Computed values

We ran DFT (r2SCAN) on Y2Au4ZnSi3 (P-4m2, tetragonal) and found that its reflectance at 450 nm is 49 %, its reflectance at 550 nm is 48 %, its reflectance at 633 nm is 43 % and its reflectance at 650 nm is 43 %.
We ran DFT (r2SCAN) on NbFeCoZn (F-43m, cubic) and found that its Nb 4d orbital occupancy per atom is 4.7, its Nb 4d-band center vs. E_F (occupied states) is -2.48 eV, its Fe 3d orbital occupancy per atom is 6.9, its Fe 3d-band center vs. E_F (occupied states) is -2.00 eV, its Co 3d orbital occupancy per atom is 7.8 and its Co 3d-band center vs. E_F (occupied states) is -2.26 eV.
We ran r²SCAN+U+rVV10 on CsBaNiCl6 (I-4m2, tetragonal) and found that its volume per atom is 25 Å^3/atom.
When Rb2LiGaSb2 (Ibam, orthorhombic) is calculated with r²SCAN+rVV10, the principal component of the electric field gradient at the antimony site is -21.9 ×10²¹ V/m², the η of the EFG at Sb is 0.21, the Sb NQCC (absolute value) is 287 MHz and the highest zero-field quadrupole resonance frequency of the Sb nuclei is 85.4 MHz.
We ran DFT (r2SCAN) on YbNp(PO4)2 (C2) and found that its μ_Yb is -0.67 μB and its μ_Np is 3.28 μB.
When SrAl4 (I4/mmm, tetragonal) is calculated with DFT (r2SCAN), the mean Sr Bader volume is 19.8 Å³ and the mean Al Bader volume is 22.9 Å³.
When LiAg2InCl6 (R3, rhombohedral) is calculated with r²SCAN with spin–orbit coupling, the hole-band spin splitting is 27 meV, the linear-in-k valence-band spin-splitting parameter is 0.16 eV Å and the conduction-band spin splitting Δ_c is 0.00 meV.
When MgIn2GeN4 (I-42m, tetragonal) is calculated with DFT (r2SCAN), the electron mass m* in the basal (ab) plane is 0.14 m_0 and the m_e* along c is 0.17 m_0.
When Zr4Rh3Cu (Pmmm, orthorhombic) is calculated with DFT (r2SCAN), the average net Bader charge per Zr atom is 1.52 e, the average net Bader charge per Rh atom is -1.65 e and the average net Bader charge per Cu atom is -1.10 e.
We ran DFT (r2SCAN) on K2Bi2Al2O7 (P-3m1, trigonal) and found that its conduction-band density-of-states effective mass is 1.1 m_0, its effective density of states for electrons at T = 300 K is 2.9e+19 cm^-3, its energy distance from the lowest conduction band to the next is 1.23 eV, its hole effective mass m_p* is 2.2 m_0, its hole DOS effective mass is 4.0 m_0 and its N_v at 300 K is 2e+20 cm^-3.
We ran DFT (r2SCAN) on Eu2AuGe3 (Fmmm, orthorhombic) and found that its unscreened free-carrier plasma energy ħω_p is 1.99 eV, its lowest unscreened intraband plasma energy over electric-field directions is 1.47 eV, its lowest plasmon energy ħω_pl is 13.25 eV, its fraction of incident sunlight absorbed by an opaque specimen is 53 %, its daylight transmission at 10 nm thickness is 24 % and its width of the energy range where the principal components of Re ε differ in sign is 0.00 eV.
We ran r²SCAN with spin–orbit coupling on TiCrRhZn (F-43m, cubic) and found that its spin magnetization is 0.62 T.
When BaPdGaGe2 (I-4m2, tetragonal) is calculated with DFT (r2SCAN), the width of the energy range where the principal components of Re ε differ in sign is 0.00 eV and the mean imaginary part of the interband dielectric function from 800 to 2500 nm is 35.
We ran r²SCAN+rVV10 on Bi8S3 (R-3m, rhombohedral) and found that its reflectance at 450 nm is 61 %, its reflectance at 550 nm is 54 %, its reflectance at 633 nm is 52 % and its reflectance at 650 nm is 51 %.
When BaSn2S3 (Pm, monoclinic) is calculated with r²SCAN+rVV10 shifted to the HSE06 gap, the computed onset–gap separation (E_onset − E_gap) is 0.14 eV, the absorption threshold for vertical transitions at α = 10 μm⁻¹ is 2.12 eV, the coefficient of direct absorption for 589 nm light is 9.5 per μm and the ideal PCE at 0.5 μm absorber thickness (direct transitions only) is 28.6 %.
We ran r²SCAN+U on KBaNpO4 (I4mm) and found that its formation energy relative to the convex hull is 0.0 meV per atom and its density ρ is 6.20 g/cc.